Calculated properties

[r2SCAN+rVV10] triclinic C11H9N5O6 (space group P-1, triclinic): hole mass (along b) = 2.8 m_e, hole mass (at 10° from c) = 30 m_e
[r²SCAN] tetragonal Al2S3: hole mass (in the ab plane) = 0.80 m_e
[r2SCAN+U+rVV10] orthorhombic C3H7NNiO7 (space group P212121, orthorhombic): hole mass (along b) = 13 m_e, hole mass (along a) = 26 m_e, hole mass (along c) = 27 m_e
[r²SCAN] tetragonal FeAl2Se4 (space group I-4, tetragonal): hole mass (in the ab plane) = 5.2 m_e
[r2SCAN+U+rVV10] rhombohedral Hg3MnBr8 (space group R-3m, rhombohedral): hole mass (in the ab plane) = 2.9 m_e, hole mass (along c) = 2.1 m_e
[r²SCAN] tetragonal Ba4ZrTi3O12 (space group I4mm, tetragonal): hole mass (in the ab plane) = 1.2 m_e
[r2SCAN+rVV10] triclinic C13H11CdNO7 (space group P-1, triclinic): hole mass (at 5° from a) = 7.2 m_e, hole mass (at 24° from b) = 10 m_e
[r²SCAN] wurtz-kesterite Li2CoSnS4: hole mass (along a) = 3.5 m_e, hole mass (along b) = 8.1 m_e
[r2SCAN+U] orthorhombic Mg3Fe2O7 (space group Cmc21, orthorhombic): hole mass (along c) = 1.4 m_e, hole mass (along a) = 3.4 m_e, hole mass (along b) = 13 m_e
[r2SCAN+rVV10] alpha-PtO2 (space group P-3m1, trigonal): hole mass (in the ab plane) = 1.9 m_e, hole mass (along c) = 6.6 m_e
[r²SCAN] Sm2Mn3Sb4S12 (space group P-1): hole mass (at 11° from [1−10]) = 1.2 m_e, hole mass (at 4° from c) = 2.0 m_e, hole mass (at 29° from the normal to the bc plane) = 8.1 m_e
[r²SCAN] tetragonal RbRhF4 (space group I4/mcm, tetragonal): hole mass (in the ab plane) = 3.2 m_e, hole mass (along c) = 40 m_e
[r2SCAN+rVV10] orthorhombic Ag2SnTe3 (space group Cmc21, orthorhombic): hole mass (along b) = 0.67 m_e, hole mass (along c) = 0.74 m_e, hole mass (along a) = 1.9 m_e
[r2SCAN+rVV10] orthorhombic Ge2TeSe (space group Pmc21, orthorhombic): hole mass (along a) = 0.11 m_e, hole mass (along b) = 0.25 m_e, hole mass (along c) = 0.77 m_e
[r2SCAN+rVV10] orthorhombic K2Pa2S5 (space group Cmce, orthorhombic): hole mass (along c) = 3.2 m_e, hole mass (along b) = 3.2 m_e
[r2SCAN+rVV10] K2BaSbF (space group P4/mmm): hole mass (in the ab plane) = 0.23 m_e, hole mass (along c) = 3.0 m_e
[r2SCAN+rVV10] C16H12BrNO2 (space group P-1): hole mass (at 13° from b) = 7.4 m_e, hole mass (at 13° from the normal to the ab plane) = 28 m_e
[r2SCAN+rVV10] tetragonal Ba4BiTe2Cl (space group I4/mmm, tetragonal): hole mass (in the ab plane) = 0.35 m_e, hole mass (along c) = 0.63 m_e
[r²SCAN] tetragonal Cs2GaH5 (space group I4mm, tetragonal): hole mass (in the ab plane) = 1.8 m_e, hole mass (along c) = 1.5 m_e
[r2SCAN+U] monoclinic MgCo4O8 (space group C2, monoclinic): hole mass (at 11° from the normal to the ab plane) = 2.8 m_e, hole mass (along b) = 4.0 m_e, hole mass (at 11° from a) = 8.3 m_e
[r2SCAN+rVV10] Na4La3BiS8 (space group R-3m): hole mass (in the ab plane) = 0.82 m_e, hole mass (along c) = 2.0 m_e
[r²SCAN] hexagonal FrTbO2 (space group P63/mmc, hexagonal): hole mass (in the ab plane) = 2.5 m_e, hole mass (along c) = 0.64 m_e
[r²SCAN] triclinic Na4(O2)F6 (space group P-1, triclinic): hole mass (at 8° from b) = 10 m_e, hole mass (at 8° from the normal to the bc plane) = 49 m_e
[r2SCAN+rVV10] monoclinic La2Cl5 (space group P21/m, monoclinic): hole mass (along b) = 12 m_e, hole mass (along [10−1]) = 19 m_e